First-principles data

## amorphous InGaZnO4, Zn atom (bonded to 4 O; 3.86 Å from the defect) at interstitial H (charge +1; as a hydroxyl; nearest metals In at 2.4 Å, In at 2.6 Å, Ga at 2.9 Å, In at 3.0 Å and Ga at 3.1 Å)
r²SCAN results
remark: such values missed their lab check; a learned potential made the glass
C_Q(⁶⁷Zn): 16.1 MHz
ηQ: 0.47